Calculated properties

Pt2 Te3 (R-3m) by optB86b-vdW → density ρ 9.89 g/cm^3, decomposition energy ΔE_d (compound minus competing phases) 53 meV atom⁻¹, density of states at the Fermi level 0.40 per eV per atom
BaMg (Pm-3m) by DFT (PBE) → density ρ 3.24 g/cm^3, decomposition energy ΔE_d (compound minus competing phases) 9 meV atom⁻¹, crystal binding energy relative to isolated atoms 1.75 eV per atom, density of states at the Fermi level 0.80 per eV per atom
Ra2TiTcO6 (Amm2) by r2SCAN meta-GGA → density ρ 8.47 g/cm^3, decomposition energy ΔE_d (compound minus competing phases) 18 meV atom⁻¹, crystal binding energy relative to isolated atoms 5.89 eV per atom
LiTbS2 (R-3m) by r2SCAN meta-GGA → density ρ 4.64 g/cm^3, decomposition energy ΔE_d (compound minus competing phases) -50 meV atom⁻¹